First-principles data

1. bare (111) face of copper, reaction RuO4 → RuO3* + O* at a full inhibitor layer of butylamine (bound by BuNH2 → C4H10N* + ½ H2; 6.1 per nm²), 1.48 nm² cell: optB88-vdW//r2SCAN+rVV10 (remark: not checked against measurements; from a constrained structure, not a true saddle; the top may be a constrained point on the way into the layer) E$_{TS}$ relative to the separated reactants 0.86 eV, ΔE$_{TS}$, inhibited minus uninhibited surface, each at its best site 2.75 eV
2. freestanding HfO$_{2}$ membrane with (100) faces and 6 cation layers, derived from the antipolar orthorhombic Pbca polymorph, indexed on a 10.0 × 5.2 × 5.0 Å cell, at +3% biaxial strain, bare: r2SCAN on r2SCAN+rVV10 geometries (remark: not checked against measurements) ΔE$_{bulk}$ of the parent crystal at the same strain vs. the strain-free m-phase (P21/c) 114.2 meV per cation
3. Ru(0001), with a quarter layer of O in hcp hollows (2×2), Cl atom (bonded to 3 Ru of the surface; one of 2 alike) of reacted SiCl4 (split into Cl2Si (on O and Ru) and 2 × Cl (on Ru)), coverage 0.99 per nm²: r2SCAN+rVV10 (remark: other products may be lower) distance from Cl to the nearest surface Ru atom 2.45 Å, longest Cl–Ru bond length to the surface 2.52 Å, height above the topmost non-hydrogen atom of the adsorbate-free surface 0.8 Å
4. Ir (Fm-3m), Mn on Ir's site: r2SCAN Ω$_{rel}$ (supercell size: 216 sites) -1.0 Å^3, minimum interatomic distance between the defect atom and Ir 2.71 Å, Bader charge of the Mn defect atom 1.01 e, μ_Mn of the defect atom (local, > 0 if aligned with the cell moment) 3.41 μ_B